Simulation summary

Al3As3In2P2 (#8) (under uniaxial strain of +1.6% in the [001] direction) was studied in PET-OMAD-S (machine-learned potential), where its strain energy per atom equals 1.938 meV per atom and its stress along the uniaxial loading direction (positive for tension) equals 1.667 GPa.

Within PET-OMat-S+D3(BJ) (machine-learned potential), ordered Cd0.25Zn0.75S (#156) (+3% isotropic strain within the (0001) plane) is found to have a strain energy per atom of 14.51 meV per atom and an average in-plane stress (tensile positive) of 3.577 GPa.